{"formula": "rhombohedral Bi2Se3", "sg": "R-3m", "case": "H on Se's site, on the 6c site with 3 Bi neighbours at a mean 2.85 Å", "xc": "HSE06", "nearest-neighbour distance d_NN of H (neighbour: Bi), charge +1 [Å]": 1.90, "H displacement from the ideal lattice site, charge state +1 [Å]": 0.95}